First-principles data

bixbyite indium(III) oxide, Cr_In, charge +1, spin 1, on the In site with 6 O at a mean 2.19 Å, about C2 symmetry, nucleus: In with 6 O at 2.12 to 2.32 Å, 3.82 Å from the atom with the most spin, mean of 2 alike | PBEsol on HSE06 geometries | indium-115 quadrupole coupling constant eQV_zz/h 204 MHz | net spin within the atom's Voronoi cell 0.002 electrons